Computed values

formula & symmetry & functional & bulk modulus K [GPa] \\
\hline
ThRhSi3 & I4mm & DFT-r2SCAN & 139 \\
Sc4S & R-3m & DFT-r2SCAN & 65 \\